First-principles data

* NaYF4 [R-3m]: GW (G0W0 from PBE) calculated band gap Eg 10.57 eV
* LiPt2Sn [P63/mmc]: GGA-PBE calculated band gap Eg 0.00 eV
* WMoS4, atomically thin sheet, uniaxial ΔL/L0 = +1% along the in-plane direction orthogonal to a shortest lattice vector: GGA-PBEsol calculated band gap Eg 1.77 eV
* rock-salt CdS [Fm-3m]: GW (G0W0 from PBE) calculated band gap Eg 0.91 eV; vs experiment: CdS (wurtzite, zincblende): band gap 2.42 eV (300 K, direct)
* high-temperature clinoenstatite (MgSiO3) [C2/c], +1% biaxial strain in (010), no Poisson relaxation: HSE06@PBE calculated band gap Eg 6.30 eV; vs experiment: unstrained MgSiO3 (enstatite, Pbca): band gap 8.8 eV (300 K, normal-incidence specular reflectance)
* InGaO3 [R32]: GGA-PBE calculated band gap Eg 1.38 eV; vs experiment: InGaO3 (β-Ga2O3 type, C2/m): band gap 3.3 eV (approximate)
* TiMnSi2 [P21], [001] axis strained uniaxially by -0.5%: GGA-PBEsol calculated band gap Eg 0.00 eV
* TaAs [P63mc]: GGA-PBEsol calculated band gap Eg 0.00 eV